First-principles data

Task: estimate the r2SCAN result for the Σ5 (310)[001] symmetric tilt coincidence-site-lattice boundary in CsCl-type RhAl with Mo occupying the Al site (A = 0.84 nm² per solute) (remark: not checked against measurements).
Answer: energy change on moving the solute from a substitutional site in bulk RhAl to the most stable segregation site -1.30 eV